G-phase MnAl12, (001) biaxial strain, ε = +1.5% | rMS-RPBEl | V/N 16.4 Å³ per atom
PtPdSi2 [No. 11], (100) biaxial strain, ε = -2% | PBEsol | V/N 14.5 Å³ per atom